Calculated properties

Formula & Case & Theory & r_min(Re-Re) within the cluster [Å] & Nearest-neighbour distance to surface Rh [Å] & net atomic charge summed over the cluster, Bader method [e] & net Hirshfeld spin moment of the cluster [Bohr magnetons] & Adhesion energy from a single-point free-cluster reference at the supported geometry (positive if bound) [eV] \\
\hline
Re5 cluster on Rh(111) & most stable isomer lying flat on the surface & PBEsol & 2.43 & 2.46 & 1.11 & 0.0 & 18.52 \\